ThOs4B4 (space group P4_2/n) by DFT (r2SCAN) → bulk modulus 288 GPa
Sc9As5O5 (space group P4/n) by r2SCAN+rVV10 → bulk modulus 115 GPa
Ba3Fe2TiO8 (space group Ama2) by r2SCAN+U → bulk modulus 109 GPa
MgCr2Se4 (space group Fd-3m) by DFT (r2SCAN) → bulk modulus 72 GPa
yttrium oxyorthosilicate (space group C2/c) by DFT (r2SCAN) → bulk modulus 132 GPa; vs expt.: Y2SiO5 (X2, C2/c): bulk modulus = 108 GPa (ceramic)
Mg2Ru3O8 (space group C2/m) by DFT (r2SCAN) → bulk modulus 139 GPa
Ni5O8 (space group R-3m) by r2SCAN+U+rVV10 → bulk modulus 136 GPa
Y2NiSi (space group P2_1/m) by DFT (r2SCAN) → bulk modulus 82 GPa
CaIrAl4Si2 (space group P4/mmm) by DFT (r2SCAN) → bulk modulus 102 GPa
PbTb2Te4 (space group P2/m) by r2SCAN+rVV10 → bulk modulus 38 GPa
Ce4Ge2Bi (space group I-42d) by r2SCAN+rVV10 → bulk modulus 50 GPa
V8N (space group P4_2/mnm) by DFT (r2SCAN) → bulk modulus 214 GPa
Sr3Cu11 (space group Immm) by r2SCAN+rVV10 → bulk modulus 66 GPa
Ta4Nb2C5 (space group C2/m) by DFT-LDA → bulk modulus 290 GPa
SrSb2 (space group P2_1/m) by r2SCAN+rVV10 → bulk modulus 37 GPa
kagome iron monostannide (space group P6/mmm) by DFT (r2SCAN) → bulk modulus 95 GPa
Rb2LiScCl6 (space group Fm-3m) by r2SCAN+rVV10 → bulk modulus 29 GPa
USn2 (space group Cmmm) by DFT (r2SCAN) → bulk modulus 65 GPa
Tb2SeS (space group R3m) by DFT (r2SCAN) → bulk modulus 92 GPa
PrCo2Ge2 (space group I4/mmm) by DFT (r2SCAN) → bulk modulus 111 GPa
orthorhombic BiSbSe3 (space group Pnma) by r2SCAN+rVV10 → bulk modulus 30 GPa
ZrTa11Si24 (space group C2) by DFT (r2SCAN) → bulk modulus 190 GPa
Ni2Ta9S6 (space group P-62m) by r2SCAN+rVV10 → bulk modulus 145 GPa
Y4Al4O11 (space group P1) by DFT (r2SCAN) → bulk modulus 186 GPa